DFT results

- amorphous SiO2 with 4.1 OH per nm², band of the bend of OH bonded to Si (mixed with the Si-O stretch of O bonded to Hf and Si; Si-O stretch of OH bonded to Si; the higher in wavenumber of 2 such; one mode per cell) at the reacting site after the step O-H* + (O)2Hf(C5H5)(NMe2)* → (O)3Hf(C5H5)* + HNMe2 (earlier: HfCp(NMe2)3 binds at O-H and loses NMe2 as HNMe2, then the grafted group loses NMe2 as HNMe2 to another O-H), 1.5 nm² cell: r2SCAN+rVV10 (remark: not checked against measurements; one small patch, and a learned potential made the glass; the product may have lower forms) IR intensity per cell with the field normal to the surface 120 km/mol